Calculated properties

Task: estimate the r2SCAN+rVV10 result for YSc3S6 [P21/m].
Answer: shear modulus 43 GPa and Young's modulus 112 GPa

Q: What does r2SCAN+rVV10 give for CsTe4Se2 [P1]?
A: The shear modulus is 7 GPa and the Young's modulus is 17 GPa.

Task: estimate the DFT (r2SCAN) result for HfTaRe [Imma].
Answer: shear modulus 96 GPa and Young's modulus 251 GPa

Q: What does DFT (r2SCAN) give for Ca4CdSe5 [R3m]?
A: The shear modulus is 7 GPa and the Young's modulus is 18 GPa.

Task: estimate the DFT (r2SCAN) result for Ca2CuO3 [Immm].
Answer: shear modulus 71 GPa and Young's modulus 179 GPa

Task: estimate the DFT (r2SCAN) result for SrNi2F6 [P-31m].
Answer: shear modulus 28 GPa and Young's modulus 76 GPa

Q: What does DFT (r2SCAN) give for KGaSb4 [Pnma]?
A: The shear modulus is 17 GPa and the Young's modulus is 41 GPa.

Q: What does r2SCAN+rVV10 give for ordered Mg0.75Hg0.25O [Pm-3m]?
A: The shear modulus is 70 GPa and the Young's modulus is 183 GPa.

Q: What does DFT (r2SCAN) give for ScHf5 [P-62m]?
A: The shear modulus is 61 GPa and the Young's modulus is 153 GPa.

Q: What does r2SCAN+rVV10 give for CaY3In4 [R-3m]?
A: The shear modulus is 27 GPa and the Young's modulus is 69 GPa.

Task: estimate the DFT (r2SCAN) result for Cd2OTe [I-42d].
Answer: shear modulus 15 GPa and Young's modulus 41 GPa

Q: What does DFT (r2SCAN) give for Ni5B3 [I4/mcm]?
A: The shear modulus is 98 GPa and the Young's modulus is 262 GPa.